First-principles data

## Cu$_{2}$MgO$_{4}$ (copper magnesium oxide) (I4$_{1}$/amd, no. 141)
r2SCAN results
volume: 11.2 Å³/atom

## Sc8OsAg2 (C2/m)
r2SCAN results
volume: 21.5 Å³/atom